Computed values

We ran transition-state theory on r2SCAN+rVV10 on the reaction C4H7O2* → C4H7O* + O* at a full inhibitor layer of butanoic acid (bound by nPrCOOH → C4H7O2* + ½ H2; 5.6 per nm²) on clean (100) surface of TiN (slab cell with a surface area of 1.78 nm²) (remark: this method missed its lab check on layers' densities and losses; with estimated vibrations) and found that its log10 of the forward pre-exponential factor (in s⁻¹) at 250 °C is 13.3 and its lg(k_forward/s⁻¹) at 250 °C is -8.8.

We ran r2SCAN+rVV10 on H2 adsorbed on amorphous Al2O3 with 7.2 OH per nm², carrying the product of O-H* + Ru(EtCp)(NC4H4) → O-Ru(EtCp)* + pyrrole (1.11 nm² cell) (remark: one patch of a glass that a learned potential made; the precursor's own reaction is doubtful; the reference surface relaxed to a lower form; the slab has a lower form) and found that its Δμ_z of the cell on adsorption, with z along the outward normal and positive meaning positive end outward is 0.03 e Å, its ΔE_ZPE of adsorption is 0.16 eV and its harmonic ΔS of adsorption at 250 °C and 1 bar is -125 J/(mol K).

We ran transition-state theory on HSE06-D3(BJ)//r2SCAN+rVV10 on the reaction O-H* + HfCl4 → O-HfCl3* + HCl at a full inhibitor layer of phenylphosphonic acid (bound by PhPO3H2 + OH* → PC6H5O3* + H* + H2O; 3.3 per nm²), less one molecule per cell, on amorphous HfO2 surface bearing 6.7 OH groups per nm² (1.19 nm² slab cell, gas phase at 10 Pa) (remark: not checked against measurements; from a constrained structure, not a true saddle; one patch of a glass that a learned potential made; the true top may be higher; with estimated vibrations) and found that its log10 of the net turnover frequency in s⁻¹ at 150 °C, neglecting competing reactions is -1.8, its log10 of the net turnover frequency in s⁻¹ at 250 °C, neglecting competing reactions is 0.9 and its log10 of the net turnover frequency in s⁻¹ at 350 °C, neglecting competing reactions is 2.0.

When the reaction [C8H17O3P]H* + HfCp(NMe2)3 → [C8H17O3P]Hf(C5H5)(NMe2)2* + HNMe2 (HfCp(NMe2)3 = (cyclopentadienyl)tris(dimethylamido)hafnium) at a full inhibitor layer of octylphosphonic acid (bound by OctPO3H2 → PC8H18O3* + ½ H2; 5.4 per nm²), less one molecule per cell, on bare (111) face of copper (slab cell with a surface area of 1.48 nm²) is calculated with r2SCAN+rVV10 (remark: not checked against measurements; a structure isn't fully relaxed; the reference layer relaxed to a lower form; the top may be a constrained point on the way into the layer), the transition-state energy relative to the separated reactants is 3.14 eV.

When the reaction Mo(C6H6)(C6H6·H)* + H2 → Mo(C6H6·H)(H2)* + C6H6 (with the co-reactant's H-H bond parted) on Mo(C6H6)2-dosed a-Ta2O5, 4.7 OH/nm², i.e. O-H* + Mo(C6H6)2 → O-Mo(C6H6)(C6H6·H)* (slab cell with a surface area of 1.27 nm²) is calculated with HSE06-D3(BJ)//r2SCAN+rVV10 (remark: not checked against measurements; a lower path may exist; from a constrained structure, not a true saddle; one patch of a glass that a learned potential made; the slab has a lower form), the activation barrier relative to the adsorbed state is 0.95 eV and the transition-state energy relative to the separated reactants is 0.85 eV.

When the reaction MoCl5 → MoCl4* + Cl* at a full inhibitor layer of aniline (bound by aniline + OH* → C6H6N* + H2O; 3.8 per nm²), less one molecule per cell, on disordered RuO2 layer on Ru(0001), with 3.8 OH per nm² (a model of ruthenium's native oxide) (1.57 nm² slab cell, gas phase at 10 Pa) is calculated with transition-state theory on optB88-vdW//r2SCAN+rVV10 (remark: not checked against measurements; from a constrained structure, not a true saddle; its electronic state is in doubt; one patch of a glass that a learned potential made; the product can fall back, so it assumes a further step that takes 1 s; with estimated vibrations), the log10 of the net turnover frequency in s⁻¹ at 250 °C, neglecting competing reactions is 4.1, the log10 of the net turnover frequency in s⁻¹ at 400 °C, neglecting competing reactions is 4.1 and the log10 of the net turnover frequency in s⁻¹ at 550 °C, neglecting competing reactions is 2.5.

We ran HSE06-D3(BJ)//r2SCAN+rVV10 on H2 adsorbed on Si(100)-(2×1), with one H on each dimer atom, carrying the product of Ru(dmbd)(CO)3 → Ru(dmbd)(CO)2* + CO (slab cell with a surface area of 1.18 nm²) (remark: not checked against measurements) and found that its energy change on adsorption of the intact molecule (negative if bound) is -0.10 eV.

We ran r2SCAN+rVV10 on bis(ethylbenzene)molybdenum adsorbed on a full inhibitor layer of aniline (bound by aniline → C6H6N* + ½ H2; 2.7 per nm²), less one molecule per cell, on bare (110) face of tungsten (slab cell with a surface area of 1.48 nm²) (remark: crowded by its periodic images) and found that its shortest hydrogen–tungsten distance, from the molecule to the surface is 2.92 Å, its z-position of the precursor Mo relative to the top heavy atom of the undisturbed layer is 3.2 Å and its q_Bader of the adsorbed molecule is 0.02 e.

We ran RPBE//r2SCAN+rVV10 on the reaction HfCp2Cl2 → Hf(C5H5)2Cl* + Cl* (HfCp2Cl2 = dichlorobis(cyclopentadienyl)hafnium) on bare (0001) face of cobalt (slab cell with a surface area of 0.84 nm²) (remark: r2SCAN+rVV10 missed its lab check on barriers; a higher saddle may lie on the way; crowded by its periodic images; the adsorbed molecule has a nearly broken bond) and found that its activation barrier relative to the adsorbed state is 0.07 eV.

We ran rev-vdW-DF2//r2SCAN+rVV10 on the reaction C4H10O3P* + H2 → BuPO3H2 + H* at a full inhibitor layer of butylphosphonic acid (bound by BuPO3H2 → PC4H10O3* + ½ H2; 5.9 per nm²) on bare (110) face of molybdenum (slab cell with a surface area of 1.54 nm²) (remark: r2SCAN+rVV10 missed its lab check on layers' densities and losses; a higher saddle may lie on the way; a lower path may exist; other bonds change too) and found that its transition-state energy relative to the separated reactants is 1.14 eV and its maximum barrier from a local minimum on the reaction path is 1.43 eV.

We ran r2SCAN+rVV10 on the reaction RuCp2 → Ru(C5H5)* + C5H5* (RuCp2 = bis(cyclopentadienyl)ruthenium) on bare Ir(111) (1.02 nm² cell) (remark: not checked against measurements) and found that its energy change of reaction from isolated reactants to adsorbed products is -3.15 eV.

We ran HSE06-D3(BJ)//r2SCAN+rVV10 on tricarbonyl(trimethylenemethane)ruthenium adsorbed on a full inhibitor layer of butylphosphonic acid (bound by BuPO3H2 → PC4H10O3* + H*; 2.8 per nm²) on wurtzite CoO(0001) with 5.7 bridging OH per nm² (a model of native cobalt oxide) (slab cell with a surface area of 1.40 nm²) (remark: not checked against measurements) and found that its energy change on adsorption of the intact molecule (negative if bound) is -0.62 eV.

When HfCl4 adsorbed on a full inhibitor layer of methanesulfonic acid (bound by MeSO3H → CH3SO3* + ½ H2; 5.7 per nm²) on bare Ru(0001) (1.57 nm² cell) is calculated with transition-state theory on r2SCAN+rVV10 (remark: not checked against measurements; with estimated vibrations), the log10 A (s⁻¹), molecular desorption, 250 °C is 17.6.

We ran transition-state theory on HSE06-D3(BJ)//r2SCAN+rVV10 on the reaction [C6H5N]H* + MoCl5 → [C6H5N]MoCl4* + HCl at a full inhibitor layer of aniline (bound by aniline + OH* → C6H6N* + H2O; 4.9 per nm²) on hydroxylated (0001) surface of wurtzite ZnO with 5.6 bridging OH groups per nm² (1.44 nm² slab cell, gas phase at 10 Pa) (remark: not checked against measurements; from a constrained structure, not a true saddle; the polar slab has an unscreened field; with estimated vibrations) and found that its log10 of the probability of reaction per gas-surface collision at 400 °C is -29.2.

We ran r2SCAN+rVV10 on tetrakis(ethylmethylamido)hafnium adsorbed on OH/4H-SiC(0001) (one OH on every first-layer Si) (slab cell with a surface area of 1.80 nm²) (remark: on the hexagonally stacked one of this polytype's two terraces) and found that its closest H···H contact between the adsorbed molecule and the surface is 2.07 Å and its q_Bader of the adsorbed molecule is 0.04 e.

When the reaction Ru(cymene)(chd·H)* + H2 → RuH(cymene)(chd·H)* + H* (with that H on an atom that held the fragment) on amorphous SiO2 with 4.1 OH per nm², carrying the product of O-H* + Ru(cymene)(chd) → O-Ru(cymene)(chd·H)* (1.45 nm² cell, gas at 10 Pa) is calculated with transition-state theory on rev-vdW-DF2//r2SCAN+rVV10 (remark: not checked against measurements; a by-product's leaving isn't counted; a lower path may exist; a product has no bond to the surface, and might desorb; one patch of a glass that a learned potential made; other bonds change too; the precursor's own reaction is doubtful; the product can fall back, so it assumes a further step that takes 1 s; the slab has a lower form), the log10 of the net turnover frequency in s⁻¹ at 150 °C, neglecting competing reactions is -9.2, the log10 of the net turnover frequency in s⁻¹ at 250 °C, neglecting competing reactions is -7.0, the log10 of the net turnover frequency in s⁻¹ at 350 °C, neglecting competing reactions is -6.7 and the log10 of the net turnover frequency in s⁻¹ at 450 °C, neglecting competing reactions is -7.2.

When the reaction Ge-H* + MoOCl4 → Ge-MoOCl3* + HCl on H/Si0.5Ge0.5(100)-(2×1) (two H per dimer, one on each atom) (1.22 nm² slab cell, gas phase at 10 Pa) is calculated with transition-state theory on HSE06-D3(BJ)//r2SCAN+rVV10 (remark: r2SCAN+rVV10 missed its lab check on sticking probabilities; its electronic state is in doubt; one random arrangement of the alloy; with estimated vibrations), the lg(k_rev/s⁻¹), T = 250 °C is 4.8 and the log10 of the probability of reaction per gas-surface collision at 250 °C is -3.4.

We ran r2SCAN+rVV10 on the reaction MoO2Cl2 → MoO2Cl* + Cl* at a full inhibitor layer of butanethiol (bound by BuSH → C4H9S* + ½ H2; 6.5 per nm²) on bare NiAl(110) (0.92 nm² cell) (remark: not checked against measurements; an inhibitor lifts off the surface, over an unknown barrier; from a constrained structure, not a true saddle; includes a rearrangement of the surface; the inhibitors move aside, over an unknown barrier; the top may be a constrained point on the way into the layer) and found that its transition-state energy relative to the separated reactants is 0.55 eV, its activation barrier relative to the adsorbed state is 1.17 eV and its change in transition-state energy on inhibition, inhibited minus uninhibited, most favourable site on each surface is 3.09 eV.

When the reaction RuO4 → RuO2* + O* + O* on bare TiC(100) (1.21 nm² cell) is calculated with rev-vdW-DF2//r2SCAN+rVV10 (remark: r2SCAN+rVV10 missed its lab check on barriers; a structure isn't fully relaxed; its electronic state is in doubt; the path was followed in a higher electronic state), the activation barrier relative to the adsorbed state is 1.04 eV, the transition-state energy relative to the separated reactants is -2.88 eV and the maximum barrier from a local minimum on the reaction path is 1.32 eV.

We ran HSE06-D3(BJ)//r2SCAN+rVV10 on the reaction O-H* + MoCl5 → O-MoCl4* + HCl at a full inhibitor layer of pyridine (bound by pyridine → C5H4N* + H*; 2.0 per nm²), less one molecule per cell, on model native oxide of Mo: a-MoO3, 4.1 OH nm⁻² (slab cell with a surface area of 1.46 nm²) (remark: not checked against measurements; a structure isn't fully relaxed; one patch of a glass that a learned potential made) and found that its reaction energy from the separated reactants to the separated products is -1.05 eV.

When MoO2Cl2 adsorbed on a full inhibitor layer of bis(dimethylamino)dimethylsilane (bound by SiMe2(NMe2)2 → SiC4H12N* + C2H6N*; 1.3 per nm²) on distorted bare cubic TaN(100) surface (slab cell with a surface area of 1.54 nm²) is calculated with transition-state theory on rev-vdW-DF2//r2SCAN+rVV10 (remark: not checked against measurements; its electronic state is in doubt; the ideal slab's distortion is peculiar to this cell; with estimated vibrations), the Arrhenius desorption activation energy of the intact molecule at 400 °C is 4.44 eV, the log10(k_des/s⁻¹) for molecular desorption at 250 °C is -23.0, the log10(k_des/s⁻¹) for molecular desorption at 400 °C is -13.4 and the log10(k_des/s⁻¹) for molecular desorption at 550 °C is -7.4.

When MoO2Cl2 adsorbed on hydroxylated rutile SnO2(110), with 4.7 terminal OH and 4.7 bridging OH per nm² (slab cell with a surface area of 1.29 nm²) is calculated with transition-state theory on optB88-vdW//r2SCAN+rVV10 (remark: not checked against measurements; sensitive to the slab's thickness), the Arrhenius desorption activation energy of the intact molecule at 250 °C is 0.77 eV, the log10(k_des/s⁻¹) for molecular desorption at 150 °C is 8.5, the log10(k_des/s⁻¹) for molecular desorption at 250 °C is 10.2, the log10(k_des/s⁻¹) for molecular desorption at 350 °C is 11.4 and the log10(k_des/s⁻¹) for molecular desorption at 450 °C is 12.2.

When the reaction Si-H* + Ru(tmm)(CO)3 → Si-Ru(CO)3(tmm·H)* (Ru(tmm)(CO)3 = tricarbonyl(trimethylenemethane)ruthenium) on β-Si3N4(0001) with Si-H and NH surface densities of 6.0 and 6.0 nm⁻² (slab cell with a surface area of 1.50 nm²) is calculated with HSE06-D3(BJ)//r2SCAN+rVV10 (remark: r2SCAN+rVV10 missed its lab check on barriers; from a constrained structure, not a true saddle), the activation barrier relative to the adsorbed state is 2.16 eV and the transition-state energy relative to the separated reactants is 1.53 eV.

When H2 adsorbed on hydroxylated monoclinic ZrO2(-111), with 4.5 bridging OH per nm², carrying the product of Mo(PhEt)2 → Mo(PhEt)* + PhEt (slab cell with a surface area of 1.33 nm²) is calculated with optB88-vdW//r2SCAN+rVV10 (remark: not checked against measurements; the precursor's own reaction is doubtful), the energy change on adsorption of the intact molecule (negative if bound) is -0.21 eV.